1. Cl⁻ production by DEA to gas-phase CClBr with CBr as the neutral fragment: B2GP-PLYP-D3(BJ)//ωB97X-D3(BJ) (remark: not checked against measurements) thermochemical threshold energy at 0 K -0.22 eV
2. gas-phase EI fragmentation pathway GaF₃(CO) + e⁻ → GaF₂(CO) + F⁺ + 2e⁻: PBE0-D3(BJ)//ωB97X-D3(BJ) (remark: not checked against measurements) thermochemical threshold energy at 0 K 22.68 eV
3. formation of the loosely bound complex CHClCCl⁻ and a free Cl atom by DEA to C₂HCl₃ in the gas phase, parent molecule: trichloroethylene: PBE0-D3(BJ)//ωB97X-D3(BJ) (remark: not checked against measurements) thermochemical threshold energy at 0 K 1.13 eV
4. reaction SiCl₃(SH)(g) + e⁻ → SiCl₃(g) + SH⁺(g) + 2e⁻: B2GP-PLYP-D3(BJ)//ωB97X-D3(BJ) (remark: not checked against measurements) thermochemical threshold energy at 0 K 14.03 eV
5. the gas-phase dissociative ionization e⁻ + LaCl3(AsH3) → LaCl2(AsH3) + Cl⁺ + 2 e⁻: r2SCAN-D4//ωB97X-D3(BJ) (remark: not checked against measurements) thermochemical threshold energy at 0 K 18.44 eV
6. electron-attachment-induced fragmentation of vapor-phase CrO(OH) into Cr(OH)⁻ and neutral O: ωB97M-V//ωB97X-D3(BJ) (remark: not checked against measurements; unsure, as CCSD(T) disagrees) thermochemical threshold energy at 0 K 4.34 eV
7. gas-phase ion-pair formation e⁻ + InCpCl2 → InCpCl⁺ (rearranged) + Cl⁻ + e⁻: ωB97M-V//ωB97X-D3(BJ) (remark: not checked against measurements) thermochemical threshold energy at 0 K 6.86 eV
8. the gas-phase dissociative electron attachment e⁻ + In(SiMe3)Cl2 → In(SiMe3)Cl + Cl⁻: B2GP-PLYP-D3(BJ)//ωB97X-D3(BJ) (remark: not checked against measurements) thermochemical threshold energy at 0 K 0.39 eV
9. formation of the CO⁺/FeH(CO)₃⁻ ion pair in electron collisions with free FeH(CO)₄ molecules: B2GP-PLYP-D3(BJ)//ωB97X-D3(BJ) (remark: not checked against measurements; the double hybrid and the other functionals disagree; a ground state's spin is unsure; spin-contaminated) thermochemical threshold energy at 0 K 15.27 eV
10. electron-impact ion-pair formation from gas-phase PbH₄ giving PbH₃⁺ and H⁻: PBE0-D3(BJ)//ωB97X-D3(BJ) (remark: not checked against measurements) thermochemical threshold energy at 0 K 9.63 eV
11. the gas-phase ion-pair formation e⁻ + SiH2(nPr) → SiH(nPr)⁺ + H⁻ + e⁻: r2SCAN-D4//ωB97X-D3(BJ) (remark: not checked against measurements) thermochemical threshold energy at 0 K 10.00 eV
12. gas-phase dissociative ionization e⁻ + HfCl3(Me-amd) → HfCl2(Me-amd) + Cl⁺ + 2 e⁻, Me-amd: N,N'-dimethylacetamidinato: PBE0-D3(BJ)//ωB97X-D3(BJ) (remark: not checked against measurements) thermochemical threshold energy at 0 K 18.12 eV
13. gas-phase ion-pair formation e⁻ + PCl2(OtBu) → PCl(OtBu)⁺ + Cl⁻ + e⁻: r2SCAN-D4//ωB97X-D3(BJ) (remark: not checked against measurements) thermochemical threshold energy at 0 K 7.00 eV
14. the gas-phase dissociative ionization e⁻ + CH2Br → CHBr + H⁺ + 2 e⁻: r2SCAN-D4//ωB97X-D3(BJ) (remark: not checked against measurements; a ground state's spin is unsure) thermochemical threshold energy at 0 K 18.03 eV
15. capture of a free electron by vapor-phase SnH₂(NH₂) with dissociation to SnH₂⁻ + NH₂: B2GP-PLYP-D3(BJ)//ωB97X-D3(BJ) (remark: not checked against measurements) thermochemical threshold energy at 0 K 0.94 eV
16. dissociative ionization of gaseous AlH(SiH₃) to AlH⁺ + SiH₃ + 2e⁻ by electron impact: PBE0-D3(BJ)//ωB97X-D3(BJ) (remark: not checked against measurements) thermochemical threshold energy at 0 K 9.81 eV